First-principles data

Calculations on an Au substitutional on Si in 3C-SiC (neutral, 3 unpaired electrons) with PBEsol (partly with r2SCAN force constants) + T-matrix and Boltzmann transport (remark: the same calculation in r2SCAN missed its lab check; leaves out scattering by the defect's spin or reorientation; rough, as it's largely extrapolated to long waves; from a small supercell, whose images affect the defect strongly) yield a lattice thermal conductivity at 300 K for a defect concentration of 1 × 10²¹ cm⁻³ of 40.6 W/(m·K).